DFT results

the fifth transition state in the aqueous cleavage of the Si-N bond of Si(NH2)2F-NHSiH3 (a cluster model of silicon nitride) by H3PO4, 4 further explicit waters, etchant at 1 mol/L, associative path; at this point: 2 H transfers / ωB97M-V/SMD//B3LYP-D4 / Si-N Wiberg bond order (bond to the leaving group): 0.56 / IAO charge on the central Si atom: 1.79 e / IAO charge on the leaving N: -1.05 e
zinc-blende Si0.5Ge0.5 (space group F-43m), interstitial platinum diffusion, an ordered alloy, path: the lowest for long-range travel, charge 0 / PBEsol (remark: not checked against measurements) / lowest principal value of the elastic dipole difference, saddle point minus orientation-averaged ground state (positive = expansive): -4.8 eV / middle principal value of the elastic dipole difference between the transition state and the orientational average of the ground state, positive for expansion: -4.3 eV / highest principal value of the activation elastic dipole tensor (saddle point minus orientation-averaged ground state, positive for expansion): 2.7 eV
alpha-quartz germanium dioxide, vacancy on the oxygen sublattice (V(O)), charge +1, spin 1/2, about C1 symmetry, nucleus: O with 2 Ge at 1.74 to 1.76 Å, 1.76 Å from the atom with the most spin / r2SCAN on HSE06 geometries (remark: this charge is never the stable one; in a test radical the isotropic part was over 25% off the all-electron value) / isotropic hyperfine parameter a for ¹⁷O: -82.5 MHz / b(¹⁷O) in A∥ = a + 2b: -12.6 MHz
3R-MoS2 (space group R3m), Sb on Mo's site / DD-RSH-CAM (remark: this method missed its lab check) / maximum stable charge state, q_max: 0.00 e / lowest thermodynamically stable charge state: -1 e